Computed values

Calculations on the gas-phase dissociative electron attachment e⁻ + SiF(NHMe) → SiF + NHMe⁻ with B2GP-PLYP-D3(BJ)//ωB97X-D3(BJ) (remark: not checked against measurements) yield a thermochemical threshold energy at 0 K of 4.01 eV.